SevenNet-l3i5 (machine-learned potential) run on BaSrTiSnO6 (F-43m) finished: Debye temperature Θ_D from the average sound velocity = 537.4 K
DFT-PBEsol run on Ag4Zr (C2/m, No. 12) (remark: doubtful: it relaxed to a cell whose proportions differ from the given one's by over 8%) finished: Debye temperature Θ_D from the average sound velocity = 243.6 K